DFT results

At the GGA-PBEsol level, the neutral point defect Hᵢ in Zr₃CN₂ (P-3m1, trigonal) (supercell size: 24 atoms) shows a DOS near EF (about ±0.4 eV) of 0.281 states/eV per atom.
At the r²SCAN level, Nb₂InLiN₄ (F222, orthorhombic) shows a DOS near EF (about ±0.4 eV) of 0.289 states/eV per atom.
According to r²SCAN, Bi substituting for W (next to 2 Mo and 6 W) in TaW5Mo2 (Pm) (1 in 20) has a DOS near EF (about ±0.4 eV) of 0.434 states/eV per atom.
According to TPSS, the neutral point defect V_Ti in Al₄TaTi (Amm2, orthorhombic) (supercell size: 36 atoms) has a DOS near EF (about ±0.4 eV) of 0.430 states/eV per atom.
According to GGA-PBEsol, the point defect S_N in WC-type NbN (with 12.5% sulfur) has a DOS near EF (about ±0.4 eV) of 0.170 states/eV per atom.
At the GGA-PBE level, ZnCu₄ (I4/m, tetragonal) shows a DOS near EF (about ±0.4 eV) of 0.294 states/eV per atom.
At the r²SCAN level, the point defect Br_Te in SnTe₂ (Pa-3, cubic) (1 of 16 replaced) shows a DOS near EF (about ±0.4 eV) of 0.247 states/eV per atom.
According to PBE+D2, Ru₂B₃ (P6₃/mmc, hexagonal) has a DOS near EF (about ±0.4 eV) of 0.217 states/eV per atom.
At the GGA-PBE level, Al₈CuRh₂Co (Cmmm, orthorhombic) shows a DOS near EF (about ±0.4 eV) of 0.414 states/eV per atom.
At the DFT-LDA level, C15 ZrV2 (Fd-3m) shows a DOS near EF (about ±0.4 eV) of 1.802 states/eV per atom.
According to GGA-PBEsol, a neutral Ir vacancy in IrMoO5 (Amm2) (28-atom cell) has a DOS near EF (about ±0.4 eV) of 0.274 states/eV per atom.
At the DFT-LDA level, ordered Sn₀.₂₅Si₀.₂₅Ge₀.₅ (P-4m2, tetragonal) shows a DOS near EF (about ±0.4 eV) of 0.070 states/eV per atom.